In experiments on ZnSnSb2 (I-42d), the band gap is 0.4 eV (chalcopyrite). At the sX-LDA level, chalcopyrite-type zinc tin antimonide shows a calculated energy gap of 0.4 eV.

According to DFT-r2SCAN, Mn5WTa4 in P4/mmm, No. 123 has a ΔE_f of -0.1 eV atom⁻¹.